DFT results

Within r2SCAN+D4, N_{C} in BaCF [C2/m, monoclinic] (1 out of 8) is found to have a substitution energy of -0.96 eV. Within r²SCAN, Mg_{Bi} in BiAgFr2Cl6 [Fm-3m, cubic] (1 out of 4) (remark: doubtful: a reported test of magnetic order or of stability may not show what is said of it) is found to have a substitution energy of -1.78 eV. Within r²SCAN, Ti substituting for Nb (site 3 of 3) in Ta7Nb5 [Cmmm] (1 in 10) is found to have a substitution energy of 0.17 eV. Ga substituting for Pt in Ti2RhPtCu2Al2 [P-4m2] (1 in 4) was studied in PBEsol, where its substitution energy equals 1.67 eV. Al_{Zn} in ZnCa2SrO4 [Cmcm, orthorhombic] (1 out of 4) was studied in PBEsol, where its substitution energy equals -1.48 eV. Au_{Cd} in cinnabar-phase CdTe (1 out of 12) was studied in optB88-vdW (remark: doubtful: it includes the strain energy of another functional's geometry), where its substitution energy equals 1.29 eV. Within HSE06, P substituting for S in Mg2OS [Pmmn] (1 in 8) is found to have a substitution energy of 3.30 eV. Within optPBE-vdW, Au substituting for Cu (11-fold site) in BaCu8P4 [P-1] (1 in 16) (remark: doubtful: it includes the strain energy of another functional's geometry) is found to have a substitution energy of 0.51 eV. Sn_{In} in InAu2Ca [P6_3/mmc, hexagonal] (1 out of 8) was studied in PET-OMat-S (machine-learned potential), where its substitution energy equals 0.08 eV. Within PET-OMAD-S (machine-learned potential), Ag_{Nb} (5-fold site) in Nb5Ba2O9 [P4/mmm, tetragonal] (1 out of 10) is found to have a substitution energy of 3.89 eV. Sb substituting for Sn (site 2 of 4) in VSn4S3Se7 [P3m1] (1 in 12) was studied in rVV10, where its substitution energy equals 0.59 eV. Within SevenNet-0 (machine-learned potential), Cd substituting for Ga (next to 1 Ga, 5 Hf and 3 Zn) in Hf3ZnGa3 [C2/m] (1 in 18) is found to have a substitution energy of 0.86 eV.